Calculated properties

crystal & symmetry & system & functional & remark & substitution energy [eV] \\
\hline
MgCdZnO3 & C2/m & silver substituting for magnesium (AgMg), 1 out of 6 & PET-OMat-S (machine-learned potential) & - & 5.5 \\
Ir4InSe8 & I-4m2 & rhodium substituting for iridium (RhIr), 1 out of 8 & DFT-PBEsol & - & -0.4 \\
orthorhombic ZnGeN2 & - & silver substituting for zinc (AgZn), 1 out of 8 & hybrid DFT (HSE06) & doubtful: it includes the strain energy of another functional's geometry & 4.1 \\
LiIrPb2O6 & R3 & gallium substituting for lead (GaPb) (site 2 of 2), 1 out of 8 & vdW-DF-C09 & doubtful: it includes the strain energy of another functional's geometry & -0.5 \\